Compound	Symmetry	System	Functional	Defect formation enthalpy ΔH_f [eV]
tetragonal Lu2Si2O7 (lutetium pyrosilicate)	P4_12_12	neutral point defect Vac_O (site 3 of 4), 44-site supercell, all Δμ = 0 relative to the elemental phases	MACE-MPA-0 (machine-learned potential)	6.14